Within r²SCAN, a Zn atom (bonded to 6 O at 2.05 to 2.33 Å) in amorphous Ga-Zn oxide (Ga:Zn = 2:1) (defect-free, quenched sample 1) (remark: such values missed their lab check; a learned potential made the glass) is found to have a ⁶⁷Zn NMR quadrupolar coupling parameter C_Q of -18.7 MHz and a ηQ of 0.77. the Pd-Bi compound PdBi2 in No. 139 (r2SCAN-relaxed structure) was studied in HSE06 + Boltzmann transport with a constant mean free path (remark: the same calculation in r2SCAN missed its lab check; without dispersion, so weakly bound layers or chains may lie too far apart; the lattice has imaginary phonons at 295 K in one or more functionals), where its Hall carrier concentration nH at 295 K (from the magnitude of the mean RH) equals 2.54 ×10²² cm⁻³ and its Hall mobility per nanometre of carrier mean free path (T = 295 K) equals 1.99 cm2/V·s. The reaction N-H* + AlMe2(OiPr) → N-AlMe(OiPr)* + CH4 (first ligand exchange) on NH2-functionalized Si(100)-(2×1) with one NH2/H pair on each dimer, identically oriented throughout the row (calculated in a cell of 1.18 square nanometers) was studied in HSE06-D3(BJ)//r2SCAN+rVV10 (remark: r2SCAN+rVV10 missed its lab check on barriers), where its ΔE‡ relative to the adsorbed reactants equals 1.17 eV, its saddle-point energy relative to the reactant asymptote equals -0.47 eV and its activation barrier for the reverse reaction, starting from the adsorbed products equals 1.17 eV. Within HSE06, a complex of the Si vacancy and a H interstitial defect (V(Si)–H(i)) in α-quartz silica in No. 154 (charge 0, spin 1/2, about C1 symmetry, nucleus: Si with 4 O at 1.60 to 1.62 Å, 3.6 Å from the atom with the most spin) (remark: the isotropic part lacks core polarization) is found to have a ²⁹Si HFC Axx (principal value of smallest magnitude) of 0.12 MHz, an intermediate-magnitude principal value of the ²⁹Si hyperfine tensor of 0.19 MHz and a largest-magnitude principal value of the ²⁹Si hyperfine tensor of -0.74 MHz. Within r²SCAN, a Zn atom (bonded to 3 O; to 4 O without the defect; 2.58 Å from the defect) at an O vacancy (charge 0; the missing O was bonded to 1 In and 3 Zn; nearest metals Zn at 1.6 Å, Zn at 1.7 Å, In at 2.2 Å, Zn at 2.6 Å and Zn at 3.1 Å) in amorphous In-Zn oxide (In:Zn = 1:5) (remark: not checked against measurements; a learned potential made the glass; with the core hole its sign may differ) is found to have a Zn 1s binding energy shift in the initial-state approximation, relative to the Zn mean in the pristine film of 1.22 eV and an initial-state chemical shift of the Zn 1s XPS binding energy from the same atom's defect-free value of 0.67 eV. Hf on In's site next to a vacancy of In in InGaZnO4 in P2/m (Ga and Zn ordered in rows, charge -1, spin 1/2, on the In site with 6 O at a mean 2.19 Å and the In site with 6 O at a mean 2.19 Å, about C1 symmetry, nucleus: In with 6 O at 2.13 to 2.21 Å, 5.06 Å from the atom with the most spin) was studied in PBEsol on HSE06 geometries (remark: the sign means little, as η is near 1), where its CQ(¹¹⁵In) equals 146 MHz. Within r2SCAN+rVV10, an F atom (bonded to Ti; F-Ti 1.76 Å) of intact adsorbed TiF4 on clean Si-Co-Si trilayer-terminated CoSi2(111) (surface concentration Γ = 0.91 nm⁻²) is found to have a Δz above the uppermost heavy atom of the adsorbate-free surface of 3.0 Å. Within r2SCAN-D4//PBE0-D3(BJ), the gas-phase reaction Nb(NEtMe)5 → Nb(NHMe)(NEtMe)4 + C2H4 (remark: not checked against measurements) is found to have an enthalpy change of the reaction at 298 K of 74.6 kJ/mol. the aqueous species Si(C2H4NO2)2(OH)3⁻ (trigonal bipyramidal, singlet, ligand bound by 2 amine N; ligand, in any protonation state: glycinate) was studied in B3LYP-D4/C-PCM with no outer waters, where its O–H bond length for the most positively charged H equals 0.967 Å, its vibrational zero-point energy equals 490.2 kJ/mol and its ligancy of Si equals 5. the surface reaction CH3CHCHCH2_ads → CH2CHCHCH2_ads + H_ads on single-crystal Ir(211) was studied in r2SCAN+rVV10//rev-vdW-DF2 (remark: the same calculation in rev-vdW-DF2 missed its lab check), where its transition-state energy relative to the adsorbed reactant equals 0.36 eV. the reaction CH3CHCHCH2* → CH2CHCHCH2* + H* on Mo(110) was studied in RPBE//rev-vdW-DF2 (remark: not checked against measurements), where its reaction energy at infinite separation of the adsorbed species equals -0.40 eV. The Bi–vacancy pair (E center) (BiGe–VGe) in diamond-cubic germanium (spin magnetic moments of 2 and 1 μB in charge states -1 and -2, respectively) was studied in r²SCAN (remark: the spin is unsure; depends on the cell's size), where its total mass-weighted distortion ΔQ (-1/-2) equals 2.50 amu^½ Å and its peak atomic displacement for the -1/-2 charge-state pair equals 0.13 Å. a Si dangling bond (backed by three O) with added Cl near the interface of SiO2 on Si0.75Ge0.25(110) strained to Si (4.3 Å into the amorphous SiO2 from interface 2) was studied in HSE06 (remark: one site in one model; the site was built around H, so may be tight; a lower structure may be missing; not checked against measurements), where its binding energy of Cl relative to a free Cl atom (positive if bound), charge state 0 before and after binding equals 4.67 eV, its E_bind(Cl) (relative to the isolated atom, εF at the VBM of Si0.75Ge0.25, positive if exothermic) equals 4.10 eV, its Cl removal energy referenced to the free atom at EF = (Ec + Ev)/2 of Si0.75Ge0.25 (positive if bound) equals 4.54 eV and its binding energy with respect to free atomic chlorine for a Fermi level at the Si0.75Ge0.25 conduction-band edge (positive means favourable) equals 4.67 eV. polar orthorhombic (Pca21) ZrO2 with Lu on 6.25% of the cation sites and compensating vacancies on 1.56% of the O sites ((111) film at +2% biaxial strain, one quasi-random Zr30Lu2O63 cell) was studied in r2SCAN+rVV10, where its density equals 6.093 g cm⁻³ and its effective polar phonon wavenumber equals 272 cm⁻¹. Within HSE06 ΔSCF on r2SCAN+rVV10 geometries, a C atom (in C2H6Ga; bonded to 3 H and Ga; one of 2 alike) of the adsorbed product of the step O-H* + GaMe3 → O-GaMe2* + CH4 on OH-covered β-Ga2O3(010) (terminal hydroxyl density 5.8 nm⁻², bridging hydroxyl density 5.8 nm⁻²) (surface concentration Γ = 0.73 nm⁻²) (remark: its lab check passed, but had no case like this; the product may have lower forms) is found to have a C 1s binding energy (referenced to the vacuum level of the adsorbate-free surface, calibrated to one measured line) of 288.54 eV. Within ωB97M-V//ωB97X-D3(BJ), the gas-phase dissociative ionization e⁻ + GaMe2(StBu) → GaMe(StBu)⁺ + CH3 + 2 e⁻ (remark: not checked against measurements) is found to have a thermochemical threshold Eth(0 K) of 9.21 eV.